Calculated properties

crystal & system & functional & remark & C_Q (e²qQ/h) of ¹¹⁵In [MHz] & electric field gradient asymmetry parameter \\
\hline
a-InGaZnO₄ at a low density of 4.75 g/cm³ & In atom (bonded to 4 O; to 5 O without the defect; 2.57 Å from the defect) at an O vacancy (charge 0; the missing O was bonded to 2 In, 1 Ga and 1 Zn; nearest metals Zn at 1.8 Å, Ga at 1.9 Å, In at 2.6 Å, In at 2.6 Å and Ga at 3.3 Å) & r²SCAN & such values missed their lab check, which had only other elements; a learned potential made the glass & 385 & 0.46 \\